1. amorphous Ta2O5 surface with an OH density of 4.7 nm⁻², reaction O-H* + Ru(tmm)(CO)3 → O-Ru(CO)3(tmm·H)* (Ru(tmm)(CO)3 = tricarbonyl(trimethylenemethane)ruthenium) at a full inhibitor layer of (dimethylamino)trimethylsilane (bound by SiMe3(NMe2) + H* → SiC3H9* + C2H7N; 3.9 per nm²), supercell area 1.27 nm², p_gas = 10 Pa: transition-state theory on rev-vdW-DF2//r2SCAN+rVV10 (remark: not checked against measurements; a structure isn't fully relaxed; from a constrained structure, not a true saddle; one patch of a glass that a learned potential made; the slab has a lower form; with estimated vibrations) log10 of the rate constant of the reaction from the adsorbed state in s⁻¹ (250 °C) -46.8
2. amorphous Al2O3 surface with an OH density of 7.2 nm⁻², reaction [C6H6N]* + MoCp2H2 → H* + [C6H6N]MoH(C5H5)2 (MoCp2H2 = bis(cyclopentadienyl)dihydridomolybdenum) at a full inhibitor layer of aniline (bound by aniline + OH* → C6H6N* + H2O; 4.5 per nm²), less one molecule per cell,, supercell area 1.11 nm², p_gas = 10 Pa: transition-state theory on r2SCAN+rVV10 (remark: not checked against measurements; from a constrained structure, not a true saddle; one patch of a glass that a learned potential made; the slab has a lower form; with estimated vibrations) log10 of the net rate per site in s⁻¹, ignoring competing reactions (150 °C) -29.3, log10 of the net rate per site in s⁻¹, ignoring competing reactions (250 °C) -23.9, log10 of the net rate per site in s⁻¹, ignoring competing reactions (350 °C) -20.1
3. atomic Cl adsorbed on hydroxylated monoclinic HfO2(-111), with 2.3 terminal OH and 2.3 bridging OH per nm², coverage 0.76 per nm²: ωB97M-V//r2SCAN+rVV10 (remark: not checked against measurements) adsorption energy (negative if bound) -0.91 eV, adsorption energy (against half a free Cl2 molecule) 0.34 eV
4. amorphous InGaZnO4 with a low mass density of 5.24 g cm⁻³, In atom (bonded to 5 O; 3.90 Å from the defect) at an O vacancy (charge 0; the missing O was bonded to 1 Ga and 2 Zn; nearest metals Zn at 1.4 Å, Zn at 1.6 Å, Ga at 1.6 Å, Zn at 3.5 Å and Ga at 3.6 Å): HSE06 on r2SCAN geometries (remark: such values missed their lab check, which had only other elements; a learned potential made the glass) quadrupole coupling C_Q of ¹¹⁵In -209 MHz
5. amorphous mixed oxide of indium, gallium and zinc in the atomic proportions 1:3:6, Zn atom (bonded to 3 O; to 4 O without the defect; 2.88 Å from the defect) at interstitial H (charge -1; as a hydroxyl; nearest metals Zn at 2.5 Å, Ga at 2.5 Å, In at 2.6 Å, Zn at 2.6 Å and Zn at 2.9 Å): r2SCAN (remark: not checked against measurements; a learned potential made the glass; metals trap two of the electrons, and in HSE06 such forms are almost never as stable as charge +1; includes a lasting rearrangement of the glass; without the cell's charged background, about 0.2 eV higher per unit of positive charge; with the core hole its sign may differ) initial-state Zn 1s binding-energy shift (relative to its element's mean in the defect-free film) 0.63 eV, initial-state Zn 1s binding-energy shift (relative to the same atom without the defect) 0.72 eV
6. gallium zinc oxide (amorphous, 1 Ga per 1 Zn), O atom (bonded to 1 Ga and 3 Zn; 3.45 Å from the defect) at interstitial H (charge -1; as H on metal; nearest metals Zn at 1.7 Å, Zn at 1.9 Å, Ga at 2.4 Å, Ga at 3.2 Å and Zn at 3.3 Å): LAK on r2SCAN geometries (remark: such values missed their lab check; a learned potential made the glass; usually not the lowest form at this charge) quadrupole coupling C_Q of ¹⁷O -2.73 MHz
7. 2H-WSe2 [P63/mmc], C on Se's site, in the growth that favours it most, with chemical potentials relative to the elements of 0 eV for C and -0.72 eV for Se: r2SCAN+rVV10 with HSE06 band edges (remark: not checked against measurements) formation energy with Fermi level at valence band top (charge 0) 2.44 eV, formation energy with Fermi level at valence band top (charge -1) 3.25 eV, formation energy with Fermi level in mid gap 2.44 eV
8. lone gallium atom on a free-standing one-layer 1T-ZrS2 membrane with one missing S atom in the top face: rev-vdW-DF2 on r2SCAN+rVV10 geometries (remark: not checked against measurements) barrier to pass through the sheet from where it lands (from above) 2.33 eV, barrier to pass through the sheet from where it lands (from below) 2.37 eV
9. amorphous SiO2 surface with an OH density of 4.1 nm⁻², reaction O-[C4H12NSi]* + MoOCl4 → O-MoCl4(O[C4H12NSi])* at a full inhibitor layer of bis(dimethylamino)dimethylsilane (bound by SiMe2(NMe2)2 + H* → SiC4H12N* + C2H7N; 2.1 per nm²), A = 1.45 nm² per cell: r2SCAN+rVV10 (remark: one patch of a glass that a learned potential made; the slab has a lower form) Bader charge of the reacting Si atom at the transition state 3.10 e, Bader charge of the reacting Mo atom at the transition state 2.26 e
10. PF2O adsorbed on the Rh (211) facet: r2SCAN+rVV10//rev-vdW-DF2 (remark: the same calculation in rev-vdW-DF2 missed its lab check; the slab's lower magnetic state isn't used) formation energy (against H2O(g), PH3(g), HF(g) and H2(g)) -3.65 eV
11. amorphous In-Ga-Zn oxide (In:Ga:Zn = 3:2:1), Ga atom (bonded to 4 O; 3.31 Å from the defect) at an O vacancy (charge 0; the missing O was bonded to 2 In and 1 Ga; nearest metals In at 1.8 Å, In at 2.3 Å, Ga at 2.6 Å, Ga at 3.0 Å and Ga at 3.3 Å): r2SCAN (remark: such values missed their lab check; a learned potential made the glass; it may ionize in a larger cell) quadrupole coupling C_Q of ⁷¹Ga 24.2 MHz, field-gradient asymmetry η 0.64
12. an extra Be atom in amorphous Al2O3, Fermi level at mid-gap: PBEsol on r2SCAN geometries (remark: not checked against measurements; a learned potential made the glass) most stable charge state 2 e
13. aqueous cleavage of the Si-O bond of Si(SiH3)3-OH (a cluster model of silicon) by HF with H3O⁺, 1 M pre-complexed etchant, +3 explicit H2O, direct reaction, no adduct formed: ωB97M-V/C-PCM//B3LYP-D4 (remark: this method missed its lab check) Gibbs energy barrier at 25 °C (largest rise from the reactants or any minimum reached first) 48.6 kJ/mol, log10 of the Eyring rate per bond in s⁻¹ (25 °C, 1 mol/L of preassociated etchant) 4.3
14. gaseous FeCp2, name: bis(cyclopentadienyl)iron: PBE0-D3(BJ)//ωB97X-D3(BJ) vertical ionization energy 6.46 eV, adiabatic ionization energy 6.36 eV
15. Ti5Si3 [P63/mcm], randomly placed Si vacancies, 6.2 per 100 lattice sites, or 17% of the Si sites, atoms at rest, averaged over directions: PBEsol + Kubo-Greenwood (remark: not checked against measurements; may be somewhat high, as the method gives the perfect crystal a resistivity too; the host has few or slow carriers, so it may be off severalfold; run without spin, though such a defect may be magnetic) residual resistivity 141 μΩ cm, residual resistivity per defect concentration 23 μΩ cm per % of sites
16. Si-terminated HfSi(210) (lattice constants b < c < a) with adsorbed HfBr: r2SCAN+rVV10//rev-vdW-DF2 (remark: the same calculation in rev-vdW-DF2 missed its lab check) formation energy (against Hf(s), HBr(g) and H2(g)) -1.34 eV
17. pristine Al(111), surface Al atom (bonded to 9 Al, and to Mo of the adsorbate; level with the adsorbate-free surface's top heavy atom) beside the adsorbed product of the step MoOCl4 → MoOCl3* + Cl*, θ = 0.91 nm⁻²: PBEsol ΔSCF on r2SCAN+rVV10 geometries (remark: its lab check passed, but had no case like this; the product may have lower forms) core-level Al 2p3/2 binding energy (from the Fermi level, calibrated to one measured line) 72.45 eV, core-level Al 2p3/2 binding-energy shift (relative to the substrate's own line) -0.19 eV
18. *CHCHCHCHCCHC → *CCHCHCHCCHC + *H over Ir(111): harmonic transition-state theory on optB88-vdW//rev-vdW-DF2 (remark: the same calculation in rev-vdW-DF2 missed its lab check on barriers) log10 of the forward rate constant in s⁻¹ (200 °C) 7.7, log10 of the forward rate constant in s⁻¹ (300 °C) 8.6, log10 of the forward rate constant in s⁻¹ (400 °C) 9.3, log10 of the backward rate constant in s⁻¹ (300 °C, per site at unit coverages) 6.8
19. pseudomorphic Ru on fcc Co(111): r2SCAN+rVV10 biaxial misfit strain (positive if stretched) (against its own hcp (0001)) -8.1 %
20. O vacancy near the interface of m-HfO2(001) on a-SiO2, 2.0 Å into the amorphous SiO2 from interface 1, at a site bonded to 2 Si, Fermi level at the VBM of monoclinic HfO2, against O2 molecules: HSE06 (remark: one site in one model; not checked against measurements) formation energy (charge +2) -2.87 eV, formation energy (charge +1) 1.40 eV
21. amorphous In-Ga-Zn oxide (In:Ga:Zn = 4:2:3), O atom (bonded to 3 In; to 4 In without the defect; 2.94 Å from the defect) at interstitial H (charge -1; as a hydroxyl; nearest metals In at 2.6 Å, In at 2.8 Å, Zn at 2.8 Å, In at 2.9 Å and Zn at 3.0 Å): r2SCAN (remark: such values missed their lab check; a learned potential made the glass; it may ionize in a larger cell; metals trap two of the electrons, and in HSE06 such forms are almost never as stable as charge +1; the sign means little, as η is near 1) quadrupole coupling C_Q of ¹⁷O 4.67 MHz, field-gradient asymmetry η 0.98
22. Se + Cd system (two neutral atoms in free space), lowest-energy state found, zero impact parameter, as a function of c.m. collision energy: scalar-relativistic PBE0 (remark: not checked against measurements) distance of closest approach (at 1 eV) 1.944 Å, distance of closest approach (at 3 eV) 1.829 Å, distance of closest approach (at 10 eV) 1.626 Å, distance of closest approach (at 30 eV) 1.394 Å, distance of closest approach (at 100 eV) 1.126 Å, distance of closest approach (at 300 eV) 0.898 Å
23. Ge in place of one Si atom in the top plane of the Mo/Si-terminated tetragonal MoSi2(110) surface: rev-vdW-DF2 (remark: this method missed its lab check on pure metals) substitution energy (Ge taken from solid Ge, Si returned to solid Si) 0.25 eV, segregation energy (from the like site 4.5 Å deep, negative if this site is favored) -0.38 eV
24. Zr(NEtMe)4 adsorbed on bare C54-TiSi2(001), molecular adsorption, coverage 0.64 nm⁻²: r2SCAN+rVV10 (remark: not checked against measurements; the thin slab distorts; the surface is metastable, as it has a lower form; a bond of the surface opens) adsorption energy (negative if bound) -3.45 eV